crystal, symmetry, functional, slope of Eg versus pressure [meV/GPa], calculated V(dE_g/dV) [eV], calculated direct-gap volume deformation potential aV [eV], B [GPa]
monoclinic K3Lu(PO4)2, P21/m, r²SCAN, 99.0, -5.69, -5.34, 57.5